Computed values

Calculations on PbGeGa₂F₁₀ (C2, No. 5) with AM05 (remark: doubtful) yield a hole mass (harmonic mean over directions) of 5.115 m_e. Calculations on intermetallic Ta₃VMn₄Co₈ (Pm3̄m, No. 221) with PBEsol+DMFT yield a calculated band gap of 0.00 eV.